Calculated properties

Sr3SiP4 (Pnma), temperature: 600 K | r²SCAN | upper cut-off frequency enclosing 50% of the integrated spectral thermal conductivity κ(ω) 42 1/cm | upper cut-off frequency enclosing 90% of the integrated spectral thermal conductivity κ(ω) 111 1/cm
D-type erbium disilicate, temperature: 600 K | r²SCAN | upper cut-off frequency enclosing 50% of the integrated spectral thermal conductivity κ(ω) 53 1/cm | upper cut-off frequency enclosing 90% of the integrated spectral thermal conductivity κ(ω) 237 1/cm
CaAlO(BO3) (Ccc2), at 300 K | r²SCAN | upper cut-off frequency enclosing 50% of the integrated spectral thermal conductivity κ(ω) 62 1/cm | upper cut-off frequency enclosing 90% of the integrated spectral thermal conductivity κ(ω) 340 1/cm
MgMnInO4 (P4122), at 600 K | r2SCAN+U | upper cut-off frequency enclosing 50% of the integrated spectral thermal conductivity κ(ω) 55 1/cm | upper cut-off frequency enclosing 90% of the integrated spectral thermal conductivity κ(ω) 121 1/cm
alpha-aluminum oxyhydroxide, temperature: 600 K | r²SCAN | upper cut-off frequency enclosing 50% of the integrated spectral thermal conductivity κ(ω) 199 1/cm | upper cut-off frequency enclosing 90% of the integrated spectral thermal conductivity κ(ω) 453 1/cm
VSrSeO6 (P-31c), temperature: 600 K | r²SCAN | upper cut-off frequency enclosing 50% of the integrated spectral thermal conductivity κ(ω) 69 1/cm | upper cut-off frequency enclosing 90% of the integrated spectral thermal conductivity κ(ω) 188 1/cm
Pd2Co2O7 (Fd-3m), temperature: 300 K | r2SCAN+U | upper cut-off frequency enclosing 50% of the integrated spectral thermal conductivity κ(ω) 85 1/cm | upper cut-off frequency enclosing 90% of the integrated spectral thermal conductivity κ(ω) 232 1/cm
WNbBa2N5 (Cmc2_1), temperature: 300 K | r²SCAN | upper cut-off frequency enclosing 50% of the integrated spectral thermal conductivity κ(ω) 54 1/cm | upper cut-off frequency enclosing 90% of the integrated spectral thermal conductivity κ(ω) 149 1/cm
Bi2SrBa2 (Cmc2_1), temperature: 600 K | r2SCAN+rVV10 | upper cut-off frequency enclosing 50% of the integrated spectral thermal conductivity κ(ω) 19 1/cm | upper cut-off frequency enclosing 90% of the integrated spectral thermal conductivity κ(ω) 54 1/cm
Pt3MnO8 (R-3m), temperature: 300 K | r2SCAN+rVV10 | upper cut-off frequency enclosing 50% of the integrated spectral thermal conductivity κ(ω) 85 1/cm | upper cut-off frequency enclosing 90% of the integrated spectral thermal conductivity κ(ω) 176 1/cm
Ba5P2O2 (Ima2), temperature: 300 K | r2SCAN+rVV10 | upper cut-off frequency enclosing 50% of the integrated spectral thermal conductivity κ(ω) 32 1/cm | upper cut-off frequency enclosing 90% of the integrated spectral thermal conductivity κ(ω) 296 1/cm
Ca3In2P4 (Pnnm), at 600 K | r²SCAN | upper cut-off frequency enclosing 50% of the integrated spectral thermal conductivity κ(ω) 44 1/cm | upper cut-off frequency enclosing 90% of the integrated spectral thermal conductivity κ(ω) 202 1/cm
SrGe4O9 (P321), temperature: 600 K | r²SCAN | upper cut-off frequency enclosing 50% of the integrated spectral thermal conductivity κ(ω) 121 1/cm | upper cut-off frequency enclosing 90% of the integrated spectral thermal conductivity κ(ω) 383 1/cm
Y2CoPdO6 (P21/c), at 300 K | r2SCAN+U | upper cut-off frequency enclosing 50% of the integrated spectral thermal conductivity κ(ω) 67 1/cm | upper cut-off frequency enclosing 90% of the integrated spectral thermal conductivity κ(ω) 202 1/cm
ThCaCs2Te4 (P2/m), temperature: 300 K | r2SCAN+rVV10 | upper cut-off frequency enclosing 50% of the integrated spectral thermal conductivity κ(ω) 32 1/cm | upper cut-off frequency enclosing 90% of the integrated spectral thermal conductivity κ(ω) 71 1/cm
CaVSi2O6 (C2/c), at 300 K | r2SCAN+U | upper cut-off frequency enclosing 50% of the integrated spectral thermal conductivity κ(ω) 91 1/cm | upper cut-off frequency enclosing 90% of the integrated spectral thermal conductivity κ(ω) 285 1/cm
Ba3BiN (P63/mmc), at 300 K | r2SCAN+rVV10 | upper cut-off frequency enclosing 50% of the integrated spectral thermal conductivity κ(ω) 38 1/cm | upper cut-off frequency enclosing 90% of the integrated spectral thermal conductivity κ(ω) 245 1/cm
copper germanium sulfide (Cu2GeS3) (Imm2), temperature: 300 K | r²SCAN | upper cut-off frequency enclosing 50% of the integrated spectral thermal conductivity κ(ω) 40 1/cm | upper cut-off frequency enclosing 90% of the integrated spectral thermal conductivity κ(ω) 79 1/cm
gadolinium pyrogermanate (Gd2Ge2O7) (Fd-3m), temperature: 300 K | r²SCAN | upper cut-off frequency enclosing 50% of the integrated spectral thermal conductivity κ(ω) 64 1/cm | upper cut-off frequency enclosing 90% of the integrated spectral thermal conductivity κ(ω) 233 1/cm
Al2GeSe (I-42d), temperature: 300 K | r²SCAN | upper cut-off frequency enclosing 50% of the integrated spectral thermal conductivity κ(ω) 49 1/cm | upper cut-off frequency enclosing 90% of the integrated spectral thermal conductivity κ(ω) 115 1/cm
AlGa3P4 (I-42m), temperature: 300 K | r²SCAN | upper cut-off frequency enclosing 50% of the integrated spectral thermal conductivity κ(ω) 55 1/cm | upper cut-off frequency enclosing 90% of the integrated spectral thermal conductivity κ(ω) 106 1/cm
wurtzite beryllium oxide, temperature: 300 K | r²SCAN | upper cut-off frequency enclosing 50% of the integrated spectral thermal conductivity κ(ω) 366 1/cm | upper cut-off frequency enclosing 90% of the integrated spectral thermal conductivity κ(ω) 549 1/cm
Sr3Si2B6O16 (P-1), temperature: 600 K | r²SCAN | upper cut-off frequency enclosing 50% of the integrated spectral thermal conductivity κ(ω) 72 1/cm | upper cut-off frequency enclosing 90% of the integrated spectral thermal conductivity κ(ω) 423 1/cm
Sr2CuO2Br (R-3m), at 300 K | r²SCAN | upper cut-off frequency enclosing 50% of the integrated spectral thermal conductivity κ(ω) 62 1/cm | upper cut-off frequency enclosing 90% of the integrated spectral thermal conductivity κ(ω) 115 1/cm